Simulation summary

Al3Zr (Pm-3m), Zr vacancy
functional: PBEsol + dilute-defect thermodynamics
remark: not checked against measurements
effective defect formation energy in the stoichiometric compound at low temperature: 0.67 eV

SiMe3Cl adsorbed on GaN(0001), with OH on three in four of the top Ga atoms and H2O on the rest, adsorbed without dissociation, 0.95/nm²
functional: rev-vdW-DF2//r2SCAN+rVV10
remark: not checked against measurements; the slab has an unscreened polarization field; the surface is metastable, as it has a lower form; at best metastable, as a reacted form is lower in r2SCAN+rVV10
adsorption energy, defined as E(adsorbate/surface) − E(surface) − E(free adsorbate): -0.39 eV

amorphous mixed oxide of indium, gallium and zinc in the atomic proportions 1:3:2, O atom (bonded to 1 In, 1 Ga and 1 Zn at 1.79 to 2.12 Å), melt-quench model no. 5, without defects
functional: r2SCAN
remark: such values missed their lab check; a learned potential made the glass
¹⁷O quadrupolar coupling constant C_Q: 5.71 MHz
EFG tensor asymmetry: 0.69

bare Mo(110), MoCl5 adsorbed on a full inhibitor layer of ethanol (bound by EtOH → C2H5O* + ½ H2; 5.9 per nm²), 1.54 nm² cell
functional: r2SCAN+rVV10
remark: not checked against measurements; the adsorbed precursor is ionized, so this holds only at about one per cell
adsorption energy of the intact molecule, negative when bound: -2.65 eV

a-Ga-Zn-O (cation ratio Ga:Zn = 1:2), H atom (of a hydroxyl; nearest O at 0.993 and 1.63 Å; its O has Ga at 1.86 Å (which has 5 O), Zn at 2.17 Å (4 O), Zn at 2.28 Å (4 O)) at interstitial H (charge -1; as a hydroxyl; nearest metals Ga at 2.4 Å, Zn at 2.5 Å, Zn at 2.5 Å, Zn at 2.6 Å and Zn at 3.0 Å)
functional: r2SCAN
remark: such values missed their lab check, which had only other elements; a learned potential made the glass; it may ionize in a larger cell; metals trap two of the electrons, and in HSE06 such forms are almost never as stable as charge +1
quadrupolar coupling C_Q(²H): 0.209 MHz
EFG tensor asymmetry: 0.07

hexafluoroacetylacetone (enol) adsorbed on θ-TaN(0001), with a full layer of NH in the places of the next N, adsorbed without dissociation, 1.12/nm²
functional: r2SCAN+rVV10
remark: not checked against measurements; an idealized termination
adsorption energy, defined as E(adsorbate/surface) − E(surface) − E(free adsorbate): -0.83 eV

Al(CH2CHCH2)(N(CH3)2) adsorbed on Al/Rh-terminated RhAl(110)
functional: RPBE//rev-vdW-DF2
remark: the same calculation in rev-vdW-DF2 missed its lab check
formation energy referenced to solid Al and gas-phase CH4, NH3 and H2: 4.47 eV

gaseous Cu(CO), name: carbonylcopper
functional: ωB97X-D3(BJ)
ZPVE: 0.160 eV

gas-phase ion-pair formation e⁻ + Co(CO)2(NO)(NCMe) → Co(CO)2(NCMe)⁺ + NO⁻ + e⁻, NCMe: acetonitrile
functional: ωB97M-V//ωB97X-D3(BJ)
remark: not checked against measurements; spin-contaminated
thermochemical onset at 0 K: 7.02 eV

one bromine atom incorporated on the aluminum sublattice of RuAl at 2.1 Å below the Al/Ru-terminated (110) face
functional: rev-vdW-DF2
z(Br) − z(top atoms of clean surface): -2.05 Å
Br offset from the lattice site: 0.07 Å
shortest Br–Ru distance: 2.51 Å
q_Bader(Br): -0.21 e
maximum host-atom displacement Δr_max: 0.15 Å

H atom transfer from adsorbed CHNH to the Al-terminated Al3Ta(110) surface, leaving CNH*
functional: harmonic transition-state theory on rev-vdW-DF2
remark: this method missed its lab check on barriers
log10(k1/s⁻¹), forward step, T = 200 °C: -0.4
log10(k1/s⁻¹), forward step, T = 300 °C: 2.0
log10(k1/s⁻¹), forward step, T = 400 °C: 3.7
log10 of the reverse rate constant in s⁻¹ at 300 °C, per site at unit coverages: 8.6

Ti on Mo's site beside an adatom of H in free-standing monolayer 2H-MoS2
functional: rev-vdW-DF2
thermodynamically stable charge state with the Fermi level at mid-gap: -1 e